First-principles data

r²SCAN+rVV10 predicts that calcium indium aluminum chloride (CaInAlCl₆) in P312 has a CBM effective mass of 0.81 m0.

MACE-MPA-0 (machine-learned potential) predicts that Ti₃HfCN₃ in P4mm has an elastic tensor component C44 of 151.6 GPa, a Poisson's ratio νH in the Hill approximation of 0.235, a longitudinal sound velocity vl (polycrystalline) of 8.140 km s⁻¹, an aggregate shear-wave velocity VS of 4.792 km s⁻¹ and an elastic Debye temperature θD of 724.9 K.

r²SCAN+rVV10 predicts that Mg₂Zn₃S₂Se₃ in R3m has an average volume per atom of 22 Å^3/atom.

EAM (force field) gives intermetallic MoNi₅ in P6̄2m a B0 of 151 GPa.